Task: estimate the DFT-r2SCAN result for Sn3GaNi4La2 (P-4m2, #115).
Answer: Ga 4s orbital occupancy per atom 1.3, barycentre of the filled part of the Ga 4s band referenced to the Fermi energy -6.23 eV, Ga 4p orbital occupancy per atom 2.2, barycentre of the filled part of the Ga 4p band referenced to the Fermi energy -2.77 eV, Sn 5s orbital occupancy per atom 1.4 and barycentre of the filled part of the Sn 5s band referenced to the Fermi energy -7.72 eV

Q: What does DFT-r2SCAN give for Zn4Pt2Rh (I4/mmm, #139)?
A: The Rh 4d orbital occupancy per atom is 8.8, the barycentre of the filled part of the Rh 4d band referenced to the Fermi energy is -2.38 eV, the Pt 5d orbital occupancy per atom is 9.4, the barycentre of the filled part of the Pt 5d band referenced to the Fermi energy is -3.56 eV, the Zn 3d orbital occupancy per atom is 10 and the barycentre of the filled part of the Zn 3d band referenced to the Fermi energy is -7.38 eV.

Q: What does DFT-r2SCAN give for RhNiSrGe2 (P4/nmm, #129)?
A: The Rh 4d orbital occupancy per atom is 8.4, the barycentre of the filled part of the Rh 4d band referenced to the Fermi energy is -2.76 eV, the Ni 3d orbital occupancy per atom is 8.9, the barycentre of the filled part of the Ni 3d band referenced to the Fermi energy is -1.86 eV, the Ge 4s orbital occupancy per atom is 1.5 and the barycentre of the filled part of the Ge 4s band referenced to the Fermi energy is -8.81 eV.

Q: What does r2SCAN+rVV10 give for C10H5BrF6O3S (P-1)?
A: The S 3p orbital occupancy per atom is 1.4, the DOS-weighted average of E − E_VBM over occupied S 3p states is -7.45 eV, the Br 4p orbital occupancy per atom is 5.0, the DOS-weighted average of E − E_VBM over occupied Br 4p states is -2.03 eV, the F 2p orbital occupancy per atom is 5.0 and the DOS-weighted average of E − E_VBM over occupied F 2p states is -6.29 eV.

Q: What does r2SCAN+rVV10 give for Bi4U3 (I-43d, #220)?
A: The U 6d orbital occupancy per atom is 2.5, the U 5f orbital occupancy per atom is 3.0, the barycentre of the filled part of the U 5f band referenced to the Fermi energy is -0.64 eV, the Bi 6s orbital occupancy per atom is 1.6, the barycentre of the filled part of the Bi 6s band referenced to the Fermi energy is -10.68 eV and the Bi 6p orbital occupancy per atom is 3.3.

Q: What does DFT-r2SCAN give for SnGaAu4Mg2 (R-3m, #166)?
A: The Au 5d orbital occupancy per atom is 9.7, the barycentre of the filled part of the Au 5d band referenced to the Fermi energy is -5.20 eV, the Ga 4s orbital occupancy per atom is 1.5, the barycentre of the filled part of the Ga 4s band referenced to the Fermi energy is -6.65 eV, the Ga 4p orbital occupancy per atom is 2.8 and the barycentre of the filled part of the Ga 4p band referenced to the Fermi energy is -4.18 eV.

Task: estimate the r2SCAN+rVV10 result for C8H12N2O2 (P21/c, #14).
Answer: C 2p orbital occupancy per atom 2.8, DOS-weighted average of E − E_VBM over occupied C 2p states -5.54 eV, H 1s orbital occupancy per atom 0.6, DOS-weighted average of E − E_VBM over occupied H 1s states -5.36 eV, O 2p orbital occupancy per atom 4.5 and DOS-weighted average of E − E_VBM over occupied O 2p states -2.89 eV

Q: What does r2SCAN+rVV10 give for MnCsSe2 (C2/c, #15)?
A: The Cs 5p orbital occupancy per atom is 6.0, the DOS-weighted average of E − E_VBM over occupied Cs 5p states is -8.33 eV, the Mn 3d orbital occupancy per atom is 5.4, the DOS-weighted average of E − E_VBM over occupied Mn 3d states is -2.67 eV, the Se 4p orbital occupancy per atom is 4.8 and the DOS-weighted average of E − E_VBM over occupied Se 4p states is -2.15 eV.

Q: What does DFT-r2SCAN give for Ga4Pd3IrSr2 (P-4m2, #115)?
A: The Ga 4p orbital occupancy per atom is 2.2 and the barycentre of the filled part of the Ga 4p band referenced to the Fermi energy is -2.93 eV.

Task: estimate the r2SCAN+rVV10 result for C16H10BrF3N2O (P-1, #2).
Answer: N 2p orbital occupancy per atom 3.5, DOS-weighted average of E − E_VBM over occupied N 2p states -3.18 eV, Br 4p orbital occupancy per atom 5.0, DOS-weighted average of E − E_VBM over occupied Br 4p states -1.91 eV, F 2p orbital occupancy per atom 5.2 and DOS-weighted average of E − E_VBM over occupied F 2p states -5.95 eV

Task: estimate the DFT-r2SCAN result for Al2Au3Cu3 (Immm, #71).
Answer: Cu 3d orbital occupancy per atom 9.8, barycentre of the filled part of the Cu 3d band referenced to the Fermi energy -2.91 eV, Au 5d orbital occupancy per atom 9.6, barycentre of the filled part of the Au 5d band referenced to the Fermi energy -5.52 eV, Al 3p orbital occupancy per atom 2.5 and barycentre of the filled part of the Al 3p band referenced to the Fermi energy -4.63 eV

Q: What does DFT-r2SCAN give for Ga2Rh5P (Pbam, #55)?
A: The P 3p orbital occupancy per atom is 3.3 and the barycentre of the filled part of the P 3p band referenced to the Fermi energy is -5.59 eV.

Q: What does DFT-r2SCAN give for Rh4VMg3 (P4/mmm, #123)?
A: The V 3d orbital occupancy per atom is 3.7, the barycentre of the filled part of the V 3d band referenced to the Fermi energy is -2.68 eV, the Rh 4d orbital occupancy per atom is 8.7 and the barycentre of the filled part of the Rh 4d band referenced to the Fermi energy is -2.43 eV.

Q: What does DFT-r2SCAN give for InSbO4 (indium antimonate) (Cmmm, #65)?
A: The In 5s orbital occupancy per atom is 0.5, the DOS-weighted average of E − E_VBM over occupied In 5s states is -5.09 eV, the In 5p orbital occupancy per atom is 0.7, the DOS-weighted average of E − E_VBM over occupied In 5p states is -3.41 eV, the Sb 5s orbital occupancy per atom is 0.7 and the DOS-weighted average of E − E_VBM over occupied Sb 5s states is -8.13 eV.

Q: What does DFT-r2SCAN give for GaRh3Ni3 (R-3, #148)?
A: The Ga 4p orbital occupancy per atom is 2.4 and the barycentre of the filled part of the Ga 4p band referenced to the Fermi energy is -4.12 eV.

Task: estimate the DFT-r2SCAN result for BiSc4SbSe2 (P2/m, #10).
Answer: Sc 3d orbital occupancy per atom 1.9, barycentre of the filled part of the Sc 3d band referenced to the Fermi energy -2.83 eV, Bi 6s orbital occupancy per atom 1.7, barycentre of the filled part of the Bi 6s band referenced to the Fermi energy -11.52 eV, Bi 6p orbital occupancy per atom 4.0 and barycentre of the filled part of the Bi 6p band referenced to the Fermi energy -2.83 eV